Compound, Space group, Case, Theory, Result, experimental value
InPSTe2, Imm2, at 1 GPa, r²SCAN, cell length a 3.960 Å; lattice constant b 5.714 Å; lattice parameter c 23.45 Å; crystallographic density D_x 5.421 g/cm^3; average distance from each atom to its closest neighbor 2.696 Å; minimum first-shell coordination distance d_min of S 2.618 Å, -
Hg5MgTe6, P3m1, +1.5% uniaxial strain along [11-20], r²SCAN, cell length a 4.626 Å; lattice parameter c 22.72 Å; crystallographic density D_x 6.992 g/cm^3; average distance from each atom to its closest neighbor 2.836 Å; minimum first-shell coordination distance d_min of Mg 2.807 Å; longest Mg–neighbour distance in the first coordination sphere 2.817 Å, -
AsFeNi, P-62m, spins parallel, PBEsol, cell length a 5.956 Å; lattice parameter c 3.492 Å; crystallographic density D_x 8.800 g/cm^3; average distance from each atom to its closest neighbor 2.313 Å, -
UAl2, Fd-3m, -, PBEsol, cell length a 7.611 Å; crystallographic density D_x 8.799 g/cm^3; average distance from each atom to its closest neighbor 2.846 Å; minimum first-shell coordination distance d_min of Al 2.691 Å; longest Al–neighbour distance in the first coordination sphere 2.691 Å, "a = 7.811 Å (fcc), density 8.1 g/cm³ (293 K)"
Co3Fe4, I4/mmm, at 16 GPa, PBEsol, cell length a 2.738 Å; lattice parameter c 19.23 Å; crystallographic density D_x 9.217 g/cm^3; average distance from each atom to its closest neighbor 2.372 Å; minimum first-shell coordination distance d_min of Co 2.370 Å; longest Co–neighbour distance in the first coordination sphere 2.377 Å, -
ZrTiN2, C2, -, r²SCAN, cell length a 10.85 Å; lattice constant b 6.278 Å; lattice parameter c 5.410 Å; crystallographic density D_x 6.386 g/cm^3; average distance from each atom to its closest neighbor 2.158 Å; conventional-cell β 109.4 degrees, -
AlAs2Ti5Zr, Amm2, -, r²SCAN, cell length a 3.663 Å; lattice constant b 12.02 Å; lattice parameter c 7.014 Å; crystallographic density D_x 5.458 g/cm^3; average distance from each atom to its closest neighbor 2.625 Å, -
C6H4ClNO, P2_1, at 1.5 GPa, r2SCAN+D3(BJ), cell length a 6.589 Å; lattice parameter c 11.23 Å; crystallographic density D_x 1.790 g/cm^3; average distance from each atom to its closest neighbor 1.199 Å; minimum first-shell coordination distance d_min of H 1.078 Å; longest H–neighbour distance in the first coordination sphere 1.081 Å, -